* Mg2Cd3ZnS6 (P3m1): PBEsol+U calculated widest band gap in the vicinity of the Fermi level 1.569 eV, calculated energy gap between occupied and unoccupied states 1.569 eV
* VMoTaO6 (P-421m, no. 113), (101)-oriented surface, slab thickness = 8.3 Å: r²SCAN average distance from each atom to its closest neighbor 1.856 Å, extent of the slab's atomic coordinates along the surface normal 7.684 Å, minimum nearest-neighbour distance 1.801 Å
* CaSb (P63/mmc): BEEF-vdW (remark: doubtful) 589 nm refractive index 1.829, extinction coefficient k at 589 nm 1.025
* ordered Sr0.5Ca0.5Ag (P4/mmm, no. 123), (110)-oriented surface, slab thickness = 10.6 Å: PBEsol work function φ 2.7 eV
* bismuth oxyselenide (I4/mmm, no. 139), Ru dopant on a Bi site, substituted fraction x = 1/18: PBEsol (remark: doubtful: the run may have ended in a false, metastable or unconverged electronic or spin state) net spin magnetisation per cell 0.926 Bohr magnetons, maximum local spin moment 0.590 Bohr magnetons
* ordered SrPbSi0.75Ge0.25 (Pm, no. 6): PBEsol volume per atom 28 A^3/atom
* ZrTaC2 (C2/m, no. 12), (010)-oriented surface, slab thickness = 4.8 Å: BLYP density of states within about 0.2 eV of the Fermi energy 0.457 states/eV per atom
* CsYZnTe3 (Cmcm, no. 63), Au dopant on a Zn site, substituted fraction x = 1/6: r²SCAN calculated widest band gap in the vicinity of the Fermi level 1.697 eV, calculated energy gap between occupied and unoccupied states 0.000 eV
* MgSnGe2O6 (C2/c, no. 15), (001)-oriented surface, slab thickness = 10.7 Å: LDA ionisation energy 6.2 eV
* Pd6Ag7Hg (C2, no. 5): PBEsol density of states within about 0.4 eV of the Fermi energy 0.409 states/eV per atom
* RhPt2Ga2 (P-3m1, no. 164), (10-10)-oriented surface, slab thickness = 10.7 Å: HSE12 density of states within about 0.2 eV of the Fermi energy 0.178 states/eV per atom
* AgCd2GaS4 (Pmn21, no. 31), C dopant on a S site (site 1 of 3), substituted fraction x = 1/16: BLYP+D3(BJ) net spin magnetisation per cell 2 Bohr magnetons, maximum local spin moment 0.912 Bohr magnetons
* BaPt2Al2 (I4/mmm), (101) surface, 8.0 Å film: r²SCAN average distance from each atom to its closest neighbor 2.618 Å, extent of the slab's atomic coordinates along the surface normal 6.425 Å, minimum nearest-neighbour distance 2.409 Å
* PtNiCuRu (Imm2, no. 44): HSE06 E_form 0.2 eV atom⁻¹
* Ba4SrAu (P21/m, no. 11), (010)-oriented surface, slab thickness = 12.5 Å: BLYP+D3(BJ) work function φ 0.4 eV
* Ta2VO6 (P42/mnm, no. 136), Pt dopant on a Ta site, substituted fraction x = 1/8: HSE06 (remark: not the ground state; doubtful: the moment doesn't fit the electron count, so bands are partly filled on this k-mesh) calculated widest band gap in the vicinity of the Fermi level 0.620 eV, calculated energy gap between occupied and unoccupied states 0.000 eV, net spin magnetisation per cell 10 Bohr magnetons, maximum local spin moment 2.263 Bohr magnetons
* Au5SiSb (P4/mmm, no. 123): N12 density of states within about 0.4 eV of the Fermi energy 0.275 states/eV per atom
* ordered Sn0.375Ge0.375Si0.25 (Pm, no. 6), Tl dopant on a Sn site (next to 2 Ge, 1 Si and 1 Sn), substituted fraction x = 1/12: HSE06 density of states within about 0.4 eV of the Fermi energy 0.127 states/eV per atom
* WRh3 (P63/mmc), Ga substituting for W, 25% Ga: optB88-vdW density of states within about 0.4 eV of the Fermi energy 0.774 states/eV per atom
* Al5P2As2Sb (R3m): PBEsol C33 142.2 GPa, C44 33.62 GPa, ν_H 0.272, empirical Vickers hardness estimate 5.863 GPa, speed of sound (longitudinal, polycrystalline) 6.051 km s⁻¹, polycrystalline transverse sound velocity 3.388 km s⁻¹
* ordered Zr0.5Ti0.5Pd3 (P63/mmc, no. 194): PBEsol B_0 201 GPa
* Pt2NiAl3 (P-4m2, no. 115), Hg dopant on an Al site (site 1 of 3), substituted fraction x = 1/12: r²SCAN density of states within about 0.4 eV of the Fermi energy 0.484 states/eV per atom
* Ti2GaC MAX phase, Li dopant on a Ga site, substituted fraction x = 1/8: r²SCAN density of states within about 0.4 eV of the Fermi energy 0.460 states/eV per atom
* InGa3As4 (Pmm2): SG4 calculated energy gap between occupied and unoccupied states 0.137 eV
* Pt3Se4Te2 (R3, no. 146), Sb dopant on a Te site (site 2 of 2), substituted fraction x = 1/8: r²SCAN (remark: doubtful: it includes the strain energy of another functional's geometry) energy of substitution 0.0 eV
* Ta4CuTe4Se4 (I-4m2), W substituting for Ta, 1 in 8: r²SCAN density of states within about 0.4 eV of the Fermi energy 0.492 states/eV per atom
* Y3PBi2 (P-3m1, no. 164), (10-10)-oriented surface, slab thickness = 3.6 Å: PBEsol (remark: doubtful) work function φ 4.0 eV
* MgZrIrIn (F-43m, no. 216): SCAN+rVV10 (remark: doubtful: it includes the strain energy of another functional's geometry) E_form -0.6 eV atom⁻¹
* PtCu3Zn4 (Pmma): HISS density of states within about 0.4 eV of the Fermi energy 0.224 states/eV per atom
* Nb5GaSb2 (C2/c, no. 15): LDA density of states within about 0.4 eV of the Fermi energy 0.589 states/eV per atom
* EuCd2Sb2 (P-3m1): PBEsol (remark: doubtful) density of states within about 0.2 eV of the Fermi energy 0.513 states/eV per atom
* Ti2TaSi6 (C222, no. 21), Nb dopant on a Ta site, substituted fraction x = 1/4: rev-vdW-DF2 density of states within about 0.4 eV of the Fermi energy 0.320 states/eV per atom